Calculated properties

PET-OMAD-S+D3(BJ) (machine-learned potential) gives CdSb2 (space group P4_32_12, #96) a Hill shear modulus of 12.32 GPa, an E_VRH of 33.59 GPa, a C11 of 53.24 GPa, a C12 of 32.81 GPa, a C13 of 34.72 GPa and a C33 of 56.16 GPa.

MACE-MPA-0 (machine-learned potential) predicts that Al4InSb5 (space group I-4m2, #119) has a Hill shear modulus of 23.38 GPa, an E_VRH of 60.70 GPa, a C11 of 86.55 GPa, a C12 of 23.34 GPa, a C13 of 39.91 GPa and a C33 of 71.92 GPa.

PET-OMAD-S (machine-learned potential) predicts that Zn2MgSe3 (space group P3m1, #156) has a Hill shear modulus of 21.68 GPa, an E_VRH of 57.56 GPa, a C11 of 90.60 GPa, a C12 of 40.44 GPa, a C13 of 34.82 GPa and a C33 of 99.91 GPa.

GFN1-xTB (tight binding) predicts that Al4NP2As (space group P-4m2, #115) has a Hill shear modulus of 32.26 GPa, an E_VRH of 84.39 GPa, a C11 of 130.2 GPa, a C12 of 39.22 GPa, a C13 of 55.36 GPa and a C33 of 100.6 GPa.

PET-OMAD-S (machine-learned potential) predicts that Ag5In (space group P-62m) has a Hill shear modulus of 28.04 GPa, an E_VRH of 77.28 GPa, a C11 of 143.7 GPa, a C12 of 96.42 GPa, a C13 of 77.12 GPa and a C33 of 161.0 GPa.

PET-MAD-S 1.6 (machine-learned potential) gives Bi2PbK2 (space group Ibam, #72) a Hill shear modulus of 6.52 GPa, an E_VRH of 16.69 GPa, a highest zone-center phonon frequency of the computed cell of 132.8 cm^-1, a νH of 0.280, a polycrystalline longitudinal sound velocity of 2.025 km s⁻¹ and a polycrystalline transverse sound velocity of 1.119 km s⁻¹.

PET-OMat-S (machine-learned potential) gives InRu2Ti (space group Fm-3m, #225) a Hill shear modulus of 65.85 GPa, an E_VRH of 176.7 GPa, a C11 of 259.8 GPa, a C12 of 148.9 GPa, a C44 of 73.88 GPa and a νH of 0.342.

MACE-MPA-0 (machine-learned potential) gives Zn3NaKO4 (space group Cm, #8) a Hill shear modulus of 28.74 GPa, an E_VRH of 76.18 GPa, a νH of 0.325, a polycrystalline longitudinal sound velocity of 5.142 km s⁻¹, a polycrystalline transverse sound velocity of 2.616 km s⁻¹ and a ΘD (elastic) of 360.8 K.

MACE-MPA-0 (machine-learned potential) predicts that Mg4Ca2Eu5Ba (space group I4/mmm, #139) has a Hill shear modulus of 10.76 GPa, an E_VRH of 26.68 GPa, a highest zone-center phonon frequency of the computed cell of 162.7 cm^-1, a νH of 0.240, a polycrystalline longitudinal sound velocity of 2.812 km s⁻¹ and a polycrystalline transverse sound velocity of 1.644 km s⁻¹.

MACE-MPA-0+D3(BJ) (machine-learned potential) predicts that Sr4SbBiO (space group I4mm, #107) has a Hill shear modulus of 27.25 GPa, an E_VRH of 67.54 GPa, a C11 of 87.23 GPa, a C12 of 20.90 GPa, a C13 of 24.01 GPa and a C33 of 76.79 GPa.

PET-OMAD-S (machine-learned potential) predicts that AgS2 (space group Pa-3, #205) has a Hill shear modulus of 14.28 GPa, an E_VRH of 40.01 GPa, a C11 of 82.90 GPa, a C12 of 60.07 GPa, a C44 of 16.58 GPa and a νH of 0.402.

MACE-MPA-0 (machine-learned potential) gives Zn2AgZr (space group F-43m, #216) a Hill shear modulus of 32.01 GPa, an E_VRH of 87.25 GPa, a C11 of 131.3 GPa, a C12 of 93.52 GPa, a C44 of 45.58 GPa and a νH of 0.363.

PET-OMat-S (machine-learned potential) gives La2PSe (space group P4/mmm, #123) a Hill shear modulus of 37.96 GPa, an E_VRH of 96.66 GPa, a C11 of 119.1 GPa, a C12 of 71.13 GPa, a C13 of 21.57 GPa and a C33 of 172.3 GPa.

SevenNet-0 (machine-learned potential) gives In3ZnY2 (space group Cm, #8) a Hill shear modulus of 10.73 GPa, an E_VRH of 30.36 GPa, a νH of 0.415, a polycrystalline longitudinal sound velocity of 3.319 km s⁻¹, a polycrystalline transverse sound velocity of 1.264 km s⁻¹ and a ΘD (elastic) of 147.5 K.

PET-MAD-S 1.6 (machine-learned potential) gives GaPd2Pt (space group P4/mmm, #123) a Hill shear modulus of 54.01 GPa, an E_VRH of 146.8 GPa, a C11 of 210.8 GPa, a C12 of 173.9 GPa, a C13 of 138.6 GPa and a C33 of 235.3 GPa.

PET-OMat-S (machine-learned potential) predicts that In3Au2Sb (space group P-4m2, #115) has a Hill shear modulus of 8.03 GPa, an E_VRH of 22.82 GPa, a C11 of 58.17 GPa, a C12 of 43.31 GPa, a C13 of 42.63 GPa and a C33 of 64.04 GPa.

SevenNet-l3i5 (machine-learned potential) gives Al3Cu3Ir2 (space group P-62m, #189) a Hill shear modulus of 37.05 GPa, an E_VRH of 101.4 GPa, a C11 of 163.7 GPa, a C12 of 113.6 GPa, a C13 of 96.02 GPa and a C33 of 221.8 GPa.

PET-OMat-S (machine-learned potential) predicts that GaMgPt2 (space group P4/mmm, #123) has a Hill shear modulus of 52.24 GPa, an E_VRH of 139.4 GPa, a C11 of 213.7 GPa, a C12 of 83.21 GPa, a C13 of 118.7 GPa and a C33 of 193.9 GPa.

PET-OMat-S (machine-learned potential) predicts that Sn2SiGe2 (space group R3m, #160) has a Hill shear modulus of 31.27 GPa, an E_VRH of 77.35 GPa, a C11 of 95.76 GPa, a C12 of 28.95 GPa, a C13 of 21.84 GPa and a C33 of 103.7 GPa.

PET-OMat-S (machine-learned potential) predicts that Ga2Ir3B (space group Pmm2, #25) has a Hill shear modulus of 82.97 GPa, an E_VRH of 221.6 GPa, a νH of 0.336, a polycrystalline longitudinal sound velocity of 4.751 km s⁻¹, a polycrystalline transverse sound velocity of 2.363 km s⁻¹ and a ΘD (elastic) of 331.2 K.

PBEsol gives CdLiP (space group R-3m, #166) a Hill shear modulus of 34.11 GPa, an E_VRH of 84.45 GPa, a C11 of 113.3 GPa, a C12 of 32.69 GPa and a C13 of 26.79 GPa.

MACE-MPA-0 (machine-learned potential) predicts that Y2La4O9 (space group P-3m1, #164) has a Hill shear modulus of 26.88 GPa, an E_VRH of 74.79 GPa, a C11 of 187.3 GPa, a C12 of 125.8 GPa, a C13 of 78.41 GPa and a C33 of 131.0 GPa.

PET-OMat-S (machine-learned potential) predicts that Ir2B3 (space group P6_3/mmc, #194) has a Hill shear modulus of 74.50 GPa, an E_VRH of 205.0 GPa, a C11 of 298.2 GPa, a C12 of 210.7 GPa, a C13 of 263.0 GPa and a C33 of 584.1 GPa.

GAM gives Re2As3P5 (space group P1, #1) a Hill shear modulus of 97.54 GPa, an E_VRH of 236.4 GPa, a νH of 0.212, a polycrystalline longitudinal sound velocity of 6.006 km s⁻¹, a polycrystalline transverse sound velocity of 3.632 km s⁻¹ and a ΘD (elastic) of 465.9 K.